Simulation summary

Q: What does MACE-MPA-0 (machine-learned potential) give for ordered SnPbS$_{0.5}$Se$_{1.5}$ (No. 160)?
A: The E$_{form}$ is -0.49 eV/atom.